| crystal | symmetry | case | functional | result |
|---|---|---|---|---|
| cubic RuTe2 | - | at a pressure of 2 GPa | PBEsol+DMFT | long-time d-shell moment in the paramagnet (maximum over sites) 0.000 μ_B; highest instantaneous on-site magnetic moment of the d electrons 1.331 μ_B |
| L12 CoNi3 | - | - | PBEsol+DMFT | long-time d-shell moment in the paramagnet (maximum over sites) 1.419 μ_B; highest instantaneous on-site magnetic moment of the d electrons 1.796 μ_B; effective mass enhancement 3.172 |
| WTiSe3Te | P3m1 | - | PBEsol+DMFT | long-time d-shell moment in the paramagnet (maximum over sites) 0.185 μ_B; highest instantaneous on-site magnetic moment of the d electrons 1.623 μ_B; effective mass enhancement 1.104 |
| CoS | F-43m | - | PBEsol+DMFT | long-time d-shell moment in the paramagnet (maximum over sites) 0.430 μ_B; highest instantaneous on-site magnetic moment of the d electrons 1.551 μ_B; effective mass enhancement 1.584 |